DFT results

| formula | symmetry | case | theory | result |
|---|---|---|---|---|
| Ba3SeTe2 | P-3m1, #164 | - | PBEsol | hole conductivity effective mass (directional harmonic mean) 0.414 m_0 |
| PdAg | P-6m2, #187 | (11-20)-oriented surface, 4.2 Å film | HSE06 | average DOS within approximately ±0.2 eV of the Fermi level 0.437 states/eV per atom |
| InSb3STe5 | Cm, #8 | - | rVV10 | enthalpy of formation -0.2 eV/atom |
| TaWMo2P4 | P3m1 | - | vdW-DF3-opt1 | average DOS within approximately ±0.2 eV of the Fermi level 0.418 states/eV per atom |